With r2SCAN+rVV10, we obtain for tetragonal Nb$_{3}$Te$_{2}$ (space group I4/mmm) a lattice strain on going from bulk to free-standing monolayer of 0.0 %, a bulk layer spacing d of 9.19 Å and a closest atomic contact between neighboring layers of 4.07 Å. Calculations on the neutral vanadium vacancy (Vac$_\text{V}$) in anti-post-perovskite V$_{3}$PN (Wyckoff site 8f, x = 0, y = 0.37, z = 0.05, V-rich chemical potential) with r²SCAN yield a formation energy before geometry optimization of 2.09 eV and a ΔM$_{tot}$ of 0.0 Bohr magnetons. With r²SCAN, we obtain for hexagonal Mg$_{3}$Yb$_{4}$H$_{14}$(20$\bar{2}$1) (space group P$\bar{6}$2m) (4 H (out of 5 H) termination above H) a vacuum work function of 3.2 eV. With r2SCAN with HSE06 band edges, we obtain for N on Se's site in Ag2Ga2Se3S (space group C2) (site 4c at 0.24 0.24 0.27, in the growth that favours it most) an E$_{form}$ (E$_{F}$ at midgap) of 2.53 eV. With r2SCAN with HSE06 band edges, we obtain for hydrogen at an interstitial site (H$_\text{i}$) in matlockite-type NdOCl (in the growth environment that most promotes this defect) an E$_{form}$ (E$_{F}$ at midgap) of 1.46 eV. Calculations on orthorhombic AlBiSe$_{3}$ (space group Ama2) with r2SCAN+rVV10 yield a single-layer ionization energy (IE) of 6.09 eV, an electron affinity (EA) of a single layer of 3.94 eV, a monolayer thickness between outermost atomic centers of 8.06 Å, a bulk layer spacing d of 11.13 Å and a closest atomic contact between neighboring layers of 3.71 Å. Calculations on the (010) surface of SnSiS3 (space group P21/c) (ending in Sn over S and S, from the bulk band edges) with r2SCAN+rVV10 yield an electron affinity (EA) of 3.0 eV. With r²SCAN, we obtain for the (111) surface of YCu2O4 (space group C2/c) (ending in Cu over O, from the bulk band edges) an electron affinity (EA) of 4.4 eV. Calculations on dilute oxygen at the carbon position (OC) in orthorhombic Ru$_{2}$GdSiC (space group Cmcm) with r²SCAN (remark: with a chemical potential of -0.57 eV for the replaced atom) yield a heat of solution ΔH$_{sol}$ from the pure element of -2.94 eV. Calculations on tetragonal Ni$_{2}$O$_{5}$P (space group I4$_{1}$/amd) with r2SCAN+U yield a net magnetic moment μ of 0.4 μB/atom. Calculations on interstitial O in Bi6HfO8(PO4)2 (space group C2) with r2SCAN with HSE06 band edges yield a (-/2-) charge transition level above the VBM of 1.62 eV and a (-/2-) charge transition level below the CBM of 2.50 eV. With HSE, we obtain for tetragonal Pb$_{9}$O$_{4}$Br$_{10}$(100) (space group P4/n) (Pb termination above Br, from the bulk band edges) an ionization energy of 6.8 eV. With r²SCAN, we obtain for the (0001) surface of B82-Zr2Al (space group P63/mmc) (ending in half a plane of Zr over ZrAl) a vacuum work function of 3.1 eV. Calculations on the thallium vacancy (Vac$_\text{Tl}$) in cubic VTl$_{3}$Se$_{4}$ (space group I$\bar{4}$3m) with r2SCAN+rVV10 with HSE06 band edges (remark: further charges may be stable) yield a zero-phonon energy for electron capture at a centre of charge 0 of 2.04 eV. Calculations on trigonal MnCaTeO$_{6}$(11$\bar{2}$1) (space group P312) (a half layer of O termination above a half layer of CaO$_{2}$, a half layer of O and MnTe, from the bulk band edges) with r2SCAN+U yield an ionization energy of 7.9 eV. Calculations on tantalum at the hafnium position (TaHf) in o-HfO$_{2}$ (space group Pca2$_{1}$) with HSE (remark: some electrons of Ta_Hf(-3) may be the host's own; some electrons of Ta_Hf(-4) may be the host's own) yield a (3-/4-) charge transition level above the VBM of 5.53 eV and a (3-/4-) charge transition level below the CBM of 0.56 eV. Calculations on promethium at the strontium position (PmSr) in monoclinic TaGaSrO$_{5}$ (space group C2/c) (in the growth environment that most promotes this defect) with r2SCAN with HSE06 band edges (remark: further charges may be stable) yield a defect formation energy of the +1 charge state for E$_{F}$ at the valence band edge of -3.34 eV and a defect formation energy of the 0 charge state for E$_{F}$ at the valence band edge of 1.45 eV. With r2SCAN+rVV10, we obtain for orthorhombic LaI$_{2}$Br (space group Cmcm) a d$_{NN}$(La–Br) of 2.96 Å and a d$_{NN}$(La–I) of 3.30 Å. Calculations on hexagonal MgBa$_{3}$Sb$_{2}$O$_{9}$(0001) (space group P6$_{3}$/mmc) (a half layer of Mg termination above BaO$_{3}$) with r²SCAN yield a calculated surface electronic gap of 3.25 eV. With r2SCAN+U, we obtain for the (001) surface of MgMnGe2O6 (space group C2/c) (ending in 2 O over O) an atom-projected moment m of the Mn atoms closest to the surface of 4.04 Bohr magnetons. Calculations on monoclinic ordered Hg$_{0.5}$Cd$_{0.5}$Te(010) (space group Cm) (HgCdTe$_{2}$ termination above HgCdTe$_{2}$, from the bulk band edges) with HSE yield an ionization energy of 5.4 eV. Calculations on indium at the cadmium position (InCd) in tetragonal Cd$_{3}$SiO$_{5}$ (space group P4/nmm) (Wyckoff position 2c at (0.25, 0.25, 0.46), growth conditions giving the defect its lowest formation energy) with r2SCAN with HSE06 band edges (remark: further charges may be stable) yield an E$_{form}$ (E$_{F}$ at midgap) of -1.31 eV. With r2SCAN+rVV10, we obtain for tetragonal YbCs$_{2}$Cl$_{4}$(001) (space group I4/mmm) (Cl termination above Cs) (remark: The ionisation energy lies outside the usual range, so it may be wrong) a vertical relaxation of surface chlorine (negative towards the centre of the slab) of 0.00 Å. Calculations on orthorhombic In$_{4}$NiCa(112) (space group Cmcm) (In termination above Ni) with r²SCAN yield a surface energy of 0.8 J/m2. Calculations on interstitial Cr in β-Ga2O3 (space group C2/m) with r2SCAN with HSE06 band edges (remark: further charges may be stable) yield a zero-phonon energy for electron capture at a centre of charge +4 of 3.22 eV, a Franck-Condon shift d$_{FC}$ for capture of an electron by a center of charge +4 of 1.03 eV, an average vibrational quantum for electron capture by a centre of charge +4 of 74 meV, a lower limit of the Huang-Rhys parameter for electron capture at q = +4 of 13.8, a classical electron capture barrier for charge state +4 of 1.17 eV and a luminescence peak if a centre of charge +4 captures an electron radiatively of 2.19 eV. With r2SCAN+rVV10 with HSE06 band edges, we obtain for nickel at the cadmium position (NiCd) in tetragonal CdSiSb$_{2}$ (space group I$\bar{4}$2d) (in the growth environment that most promotes this defect) a defect formation energy of the +2 charge state for E$_{F}$ at the valence band edge of 2.63 eV, a defect formation energy of the +1 charge state for E$_{F}$ at the valence band edge of 2.13 eV, a defect formation energy of the 0 charge state for E$_{F}$ at the valence band edge of 1.83 eV, a defect formation energy of the -1 charge state for E$_{F}$ at the valence band edge of 2.12 eV and a defect formation energy of the -2 charge state for E$_{F}$ at the valence band edge of 2.84 eV. Calculations on the sulfur vacancy (VS) in monoclinic Al$_{2}$Cu$_{2}$TeS$_{3}$ (space group C2) (multiplicity 4, Wyckoff letter c, fractional position 0.25, 0.28, 0.74) with r2SCAN with HSE06 band edges (remark: further charges may be stable) yield a zero-phonon line energy E$_{ZPL}$ for capture of a hole by the defect with charge -1 of 1.79 eV, a Franck–Condon shift for hole capture at charge -1 of 0.23 eV, an average phonon energy for hole capture in charge state -1 of 29 meV, a lower bound on the electron–phonon coupling strength (Huang–Rhys S) for hole capture at defect charge -1 of 8.0, a classical hole capture barrier from the configuration coordinate diagram (initial charge -1) of 2.68 eV and a PL peak position for radiative hole capture by the -1 charge state of 1.56 eV. Calculations on a random mixed crystal of Ba$_{5}$Nb$_{2}$Ta$_{2}$O$_{15}$ (space group P$\bar{3}$m1) with HSE yield a bandgap calculated with spin–orbit coupling (SOC) of 4.22 eV, a calculated direct band gap of 4.27 eV, a calculated bowing constant of the band gap of 0.40 eV and a band gap bowing with SOC of 0.28 eV. With HSE, we obtain for the zirconium–vacancy complex (ZrSc–VO) in cubic Sc$_{2}$O$_{3}$ (space group Ia$\bar{3}$) (remark: shallow levels aren't counted) an upper limit of the stable charge-state range of 3 e and a lowest stable net charge of -2 e. With r2SCAN+rVV10, we obtain for a self-localized hole in orthorhombic Ba$_{2}$OSe (space group Pmn2$_{1}$) a self-trapping energy of 0.17 eV, a height of the level above the top of the valence band of 0.88 eV, an energy cost of the lattice distortion of 0.71 eV and an activation energy for hopping of 0.05 eV. With r2SCAN with HSE06 band edges, we obtain for hydrogen at an interstitial site (H$_\text{i}$) in rhombohedral NbTa$_{3}$Li$_{4}$O$_{12}$ (space group R3) (in the growth environment that most promotes this defect) an E$_{form}$ (E$_{F}$ at midgap) of 0.04 eV. Calculations on gallium at the germanium position (GaGe) in triclinic ordered GeSe$_{0.75}$S$_{0.25}$ (space group P$\bar{1}$) (crystallographic site 2i, (x, y, z) = (0.24, 0.87, 0.38)) with r2SCAN+rVV10 with HSE06 band edges yield an emission linewidth at 300 K for electron capture by the 0 charge state of 0.31 eV.